Calculations on La4Si4I3 (C2/m, monoclinic) (relaxed using the r2SCAN functional, b the shortest axis and a the longest) with PBEsol + Boltzmann transport with a constant mean free path (remark: not checked against measurements; without dispersion, so weakly bound layers or chains may lie too far apart) yield an orbital magnetoresistance with the field perpendicular to the current (three-axis average, field × mean free path = 100 T nm) of 4.3 %, an orbital magnetoresistance with the field perpendicular to the current (three-axis average, field × mean free path = 1000 T nm) of 100 %, an orbital magnetoresistance with field parallel to current (average of three axes, B times mean free path = 100 T nm) of 3.0 % and an orbital magnetoresistance with field parallel to current (average of three axes, B times mean free path = 1000 T nm) of 39 %.
With HSE06 + Boltzmann transport with a constant mean free path, we obtain for CaNi4B (P6/mmm, hexagonal) (at the r2SCAN equilibrium geometry) (remark: not checked against measurements) an orbital magnetoresistance with the field perpendicular to the current (three-axis average, field × mean free path = 100 T nm) of 1.1 %, an orbital magnetoresistance with the field perpendicular to the current (three-axis average, field × mean free path = 1000 T nm) of 40 %, an orbital magnetoresistance with field parallel to current (average of three axes, B times mean free path = 100 T nm) of 0.33 % and an orbital magnetoresistance with field parallel to current (average of three axes, B times mean free path = 1000 T nm) of 8.5 %.
With r²SCAN + Boltzmann transport with a constant mean free path, we obtain for Pd5GaP (P4/mmm, tetragonal) (at the r2SCAN equilibrium geometry) (remark: not checked against measurements; the lattice has imaginary phonons at 295 K in one or more functionals) an orbital magnetoresistance with the field perpendicular to the current (three-axis average, field × mean free path = 100 T nm) of 0.84 %, an orbital magnetoresistance with the field perpendicular to the current (three-axis average, field × mean free path = 1000 T nm) of 36 %, an orbital magnetoresistance with field parallel to current (average of three axes, B times mean free path = 100 T nm) of 0.22 % and an orbital magnetoresistance with field parallel to current (average of three axes, B times mean free path = 1000 T nm) of 8.5 %.
Calculations on HfI3 (P6_3/mcm, hexagonal) (at the r2SCAN equilibrium geometry) with r²SCAN + Boltzmann transport with a constant mean free path (remark: not checked against measurements; without dispersion, so weakly bound layers or chains may lie too far apart) yield an orbital magnetoresistance with the field perpendicular to the current (three-axis average, field × mean free path = 100 T nm) of 0.66 %, an orbital magnetoresistance with the field perpendicular to the current (three-axis average, field × mean free path = 1000 T nm) of 36 %, an orbital magnetoresistance with field parallel to current (average of three axes, B times mean free path = 100 T nm) of 0.081 % and an orbital magnetoresistance with field parallel to current (average of three axes, B times mean free path = 1000 T nm) of 2.8 %.
Calculations on ScCu2 (I4/mmm) (r2SCAN structure) with LAK + Boltzmann transport with a constant mean free path (remark: not checked against measurements) yield an orbital magnetoresistance with the field perpendicular to the current (three-axis average, field × mean free path = 100 T nm) of 0.49 %, an orbital magnetoresistance with the field perpendicular to the current (three-axis average, field × mean free path = 1000 T nm) of 18 %, an orbital magnetoresistance with field parallel to current (average of three axes, B times mean free path = 100 T nm) of 0.21 % and an orbital magnetoresistance with field parallel to current (average of three axes, B times mean free path = 1000 T nm) of 10 %.
Calculations on HfRhSn (P-62m, hexagonal) (at the r2SCAN equilibrium geometry) with LAK + Boltzmann transport with a constant mean free path (remark: not checked against measurements) yield an orbital magnetoresistance with the field perpendicular to the current (three-axis average, field × mean free path = 100 T nm) of 1.6 %, an orbital magnetoresistance with the field perpendicular to the current (three-axis average, field × mean free path = 1000 T nm) of 72 %, an orbital magnetoresistance with field parallel to current (average of three axes, B times mean free path = 100 T nm) of 1.1 % and an orbital magnetoresistance with field parallel to current (average of three axes, B times mean free path = 1000 T nm) of 40 %.
With HSE06 + Boltzmann transport with a constant mean free path, we obtain for Ta3Ga2 (P4/mbm) (r2SCAN structure) (remark: not checked against measurements) an orbital magnetoresistance with the field perpendicular to the current (three-axis average, field × mean free path = 100 T nm) of 1.2 %, an orbital magnetoresistance with the field perpendicular to the current (three-axis average, field × mean free path = 1000 T nm) of 36 %, an orbital magnetoresistance with field parallel to current (average of three axes, B times mean free path = 100 T nm) of 0.32 % and an orbital magnetoresistance with field parallel to current (average of three axes, B times mean free path = 1000 T nm) of 7.0 %.
Calculations on HfBe2 (P6/mmm, hexagonal) (at the r2SCAN equilibrium geometry) with LAK + Boltzmann transport with a constant mean free path (remark: not checked against measurements; the lattice has imaginary phonons at 295 K in one or more functionals) yield an orbital magnetoresistance with the field perpendicular to the current (three-axis average, field × mean free path = 100 T nm) of 0.15 %, an orbital magnetoresistance with the field perpendicular to the current (three-axis average, field × mean free path = 1000 T nm) of 8.0 %, an orbital magnetoresistance with field parallel to current (average of three axes, B times mean free path = 100 T nm) of 0.060 % and an orbital magnetoresistance with field parallel to current (average of three axes, B times mean free path = 1000 T nm) of 2.4 %.
With LAK + Boltzmann transport with a constant mean free path, we obtain for Hf2CoP (P21/m) (r2SCAN structure, axes b < a < c) (remark: not checked against measurements) an orbital magnetoresistance with the field perpendicular to the current (three-axis average, field × mean free path = 100 T nm) of 0.79 %, an orbital magnetoresistance with the field perpendicular to the current (three-axis average, field × mean free path = 1000 T nm) of 20 %, an orbital magnetoresistance with field parallel to current (average of three axes, B times mean free path = 100 T nm) of 0.39 % and an orbital magnetoresistance with field parallel to current (average of three axes, B times mean free path = 1000 T nm) of 8.8 %.
Calculations on BaSb3 (C2/m, monoclinic) (structure relaxed with r2SCAN, axes chosen so that a > b > c) with HSE06 + Boltzmann transport with a constant mean free path (remark: not checked against measurements; without dispersion, so weakly bound layers or chains may lie too far apart; its Fermi surface is small, so slight doping could change this greatly) yield an orbital magnetoresistance with the field perpendicular to the current (three-axis average, field × mean free path = 100 T nm) of 3.6 %, an orbital magnetoresistance with the field perpendicular to the current (three-axis average, field × mean free path = 1000 T nm) of 130 %, an orbital magnetoresistance with field parallel to current (average of three axes, B times mean free path = 100 T nm) of 1.6 % and an orbital magnetoresistance with field parallel to current (average of three axes, B times mean free path = 1000 T nm) of 14 %.
Calculations on SrZnSi (P63/mmc) (r2SCAN structure) with r²SCAN + Boltzmann transport with a constant mean free path (remark: not checked against measurements) yield an orbital magnetoresistance with the field perpendicular to the current (three-axis average, field × mean free path = 100 T nm) of 1.6 %, an orbital magnetoresistance with the field perpendicular to the current (three-axis average, field × mean free path = 1000 T nm) of 77 %, an orbital magnetoresistance with field parallel to current (average of three axes, B times mean free path = 100 T nm) of 0.061 % and an orbital magnetoresistance with field parallel to current (average of three axes, B times mean free path = 1000 T nm) of 1.6 %.
With PBEsol + Boltzmann transport with a constant mean free path, we obtain for TiSb2 (I4/mcm, tetragonal) (at the r2SCAN equilibrium geometry) (remark: not checked against measurements) an orbital magnetoresistance with the field perpendicular to the current (three-axis average, field × mean free path = 100 T nm) of 3.5 %, an orbital magnetoresistance with the field perpendicular to the current (three-axis average, field × mean free path = 1000 T nm) of 110 %, an orbital magnetoresistance with field parallel to current (average of three axes, B times mean free path = 100 T nm) of 2.6 % and an orbital magnetoresistance with field parallel to current (average of three axes, B times mean free path = 1000 T nm) of 41 %.
With r²SCAN+SOC + Boltzmann transport with a constant mean free path, we obtain for BaPtGe3 (I4mm, tetragonal) (at the r2SCAN equilibrium geometry) (remark: not checked against measurements) an orbital magnetoresistance with the field perpendicular to the current (three-axis average, field × mean free path = 100 T nm) of 1.4 %, an orbital magnetoresistance with the field perpendicular to the current (three-axis average, field × mean free path = 1000 T nm) of 39 %, an orbital magnetoresistance with field parallel to current (average of three axes, B times mean free path = 100 T nm) of 0.70 % and an orbital magnetoresistance with field parallel to current (average of three axes, B times mean free path = 1000 T nm) of 13 %.
With r²SCAN + Boltzmann transport with a constant mean free path, we obtain for SrZn5 (Pnma, orthorhombic) (relaxed using the r2SCAN functional, b the shortest axis and a the longest) (remark: not checked against measurements) an orbital magnetoresistance with the field perpendicular to the current (three-axis average, field × mean free path = 100 T nm) of 5.4 %, an orbital magnetoresistance with the field perpendicular to the current (three-axis average, field × mean free path = 1000 T nm) of 94 %, an orbital magnetoresistance with field parallel to current (average of three axes, B times mean free path = 100 T nm) of 3.0 % and an orbital magnetoresistance with field parallel to current (average of three axes, B times mean free path = 1000 T nm) of 38 %.
With r²SCAN+SOC + Boltzmann transport with a constant mean free path, we obtain for RhAs (Pnma) (r2SCAN structure, axes b < a < c) (remark: not checked against measurements) an orbital magnetoresistance with the field perpendicular to the current (three-axis average, field × mean free path = 100 T nm) of 2.1 %, an orbital magnetoresistance with the field perpendicular to the current (three-axis average, field × mean free path = 1000 T nm) of 53 %, an orbital magnetoresistance with field parallel to current (average of three axes, B times mean free path = 100 T nm) of 0.69 % and an orbital magnetoresistance with field parallel to current (average of three axes, B times mean free path = 1000 T nm) of 16 %.
With r²SCAN + Boltzmann transport with a constant mean free path, we obtain for C15 LaPt2 (Fd-3m) (r2SCAN structure) (remark: not checked against measurements) an orbital magnetoresistance with the field perpendicular to the current (three-axis average, field × mean free path = 100 T nm) of 1.6 %, an orbital magnetoresistance with the field perpendicular to the current (three-axis average, field × mean free path = 1000 T nm) of 63 %, an orbital magnetoresistance with field parallel to current (average of three axes, B times mean free path = 100 T nm) of 0.61 % and an orbital magnetoresistance with field parallel to current (average of three axes, B times mean free path = 1000 T nm) of 13 %.
With r²SCAN+SOC + Boltzmann transport with a constant mean free path, we obtain for HfSb (Cmcm, orthorhombic) (structure optimized with r2SCAN, axes chosen so that c > b > a) (remark: not checked against measurements) an orbital magnetoresistance with the field perpendicular to the current (three-axis average, field × mean free path = 100 T nm) of 2.4 %, an orbital magnetoresistance with the field perpendicular to the current (three-axis average, field × mean free path = 1000 T nm) of 70 %, an orbital magnetoresistance with field parallel to current (average of three axes, B times mean free path = 100 T nm) of 0.32 % and an orbital magnetoresistance with field parallel to current (average of three axes, B times mean free path = 1000 T nm) of 6.3 %.
Calculations on SrCu (P6_3/mmc, hexagonal) (at the r2SCAN equilibrium geometry) with r²SCAN+SOC + Boltzmann transport with a constant mean free path (remark: not checked against measurements; without dispersion, so weakly bound layers or chains may lie too far apart) yield an orbital magnetoresistance with the field perpendicular to the current (three-axis average, field × mean free path = 100 T nm) of 3.4 %, an orbital magnetoresistance with the field perpendicular to the current (three-axis average, field × mean free path = 1000 T nm) of 70 %, an orbital magnetoresistance with field parallel to current (average of three axes, B times mean free path = 100 T nm) of 1.1 % and an orbital magnetoresistance with field parallel to current (average of three axes, B times mean free path = 1000 T nm) of 21 %.
With PBEsol + Boltzmann transport with a constant mean free path, we obtain for Ru2Si (Pnma) (r2SCAN structure, axes b < a < c) (remark: not checked against measurements) an orbital magnetoresistance with the field perpendicular to the current (three-axis average, field × mean free path = 100 T nm) of 1.7 %, an orbital magnetoresistance with the field perpendicular to the current (three-axis average, field × mean free path = 1000 T nm) of 37 %, an orbital magnetoresistance with field parallel to current (average of three axes, B times mean free path = 100 T nm) of 0.78 % and an orbital magnetoresistance with field parallel to current (average of three axes, B times mean free path = 1000 T nm) of 16 %.
With HSE06 + Boltzmann transport with a constant mean free path, we obtain for Ni3Te2 (P2_1/m, monoclinic) (DFT-r2SCAN optimised structure, b0 < a0 < c0) (remark: not checked against measurements) an orbital magnetoresistance with the field perpendicular to the current (three-axis average, field × mean free path = 100 T nm) of 2.2 %, an orbital magnetoresistance with the field perpendicular to the current (three-axis average, field × mean free path = 1000 T nm) of 54 %, an orbital magnetoresistance with field parallel to current (average of three axes, B times mean free path = 100 T nm) of 1.1 % and an orbital magnetoresistance with field parallel to current (average of three axes, B times mean free path = 1000 T nm) of 25 %.
With r²SCAN + Boltzmann transport with a constant mean free path, we obtain for Cs (Im-3m) (r2SCAN structure) (remark: not checked against measurements) an orbital magnetoresistance with the field perpendicular to the current (three-axis average, field × mean free path = 100 T nm) of 0.010 %, an orbital magnetoresistance with the field perpendicular to the current (three-axis average, field × mean free path = 1000 T nm) of 0.35 %, an orbital magnetoresistance with field parallel to current (average of three axes, B times mean free path = 100 T nm) of 0.007 % and an orbital magnetoresistance with field parallel to current (average of three axes, B times mean free path = 1000 T nm) of 0.23 %.
With r²SCAN + Boltzmann transport with a constant mean free path, we obtain for YMoC2 (Pnma) (r2SCAN structure, axes b < a < c) (remark: not checked against measurements) an orbital magnetoresistance with the field perpendicular to the current (three-axis average, field × mean free path = 100 T nm) of 2.2 %, an orbital magnetoresistance with the field perpendicular to the current (three-axis average, field × mean free path = 1000 T nm) of 60 %, an orbital magnetoresistance with field parallel to current (average of three axes, B times mean free path = 100 T nm) of 0.89 % and an orbital magnetoresistance with field parallel to current (average of three axes, B times mean free path = 1000 T nm) of 19 %.
Calculations on Au2HfAl (Fm-3m) (r2SCAN structure) with r²SCAN+SOC + Boltzmann transport with a constant mean free path (remark: not checked against measurements; the lattice has imaginary phonons at 295 K in one or more functionals) yield an orbital magnetoresistance with the field perpendicular to the current (three-axis average, field × mean free path = 100 T nm) of 0.35 %, an orbital magnetoresistance with the field perpendicular to the current (three-axis average, field × mean free path = 1000 T nm) of 6.7 %, an orbital magnetoresistance with field parallel to current (average of three axes, B times mean free path = 100 T nm) of 0.19 % and an orbital magnetoresistance with field parallel to current (average of three axes, B times mean free path = 1000 T nm) of 5.3 %.
Calculations on Li2Ca2Ta3O10 (I4/mmm) (r2SCAN structure) with PBEsol + Boltzmann transport with a constant mean free path (remark: not checked against measurements) yield an orbital magnetoresistance with the field perpendicular to the current (three-axis average, field × mean free path = 100 T nm) of 0.62 %, an orbital magnetoresistance with the field perpendicular to the current (three-axis average, field × mean free path = 1000 T nm) of 39 %, an orbital magnetoresistance with field parallel to current (average of three axes, B times mean free path = 100 T nm) of 0.047 % and an orbital magnetoresistance with field parallel to current (average of three axes, B times mean free path = 1000 T nm) of 0.51 %.